Calculated properties

cadmium telluride CdTe, vacancy–F complex (VCd–FTe), charge +1, Cs symmetry
functional: RPBE at r2SCAN's lattice
remark: the structure may be metastable in r2SCAN
mean F–Cd distance over 2 neighbors of the defect F atom in a 64-site cell with one k-point: 2.253 Å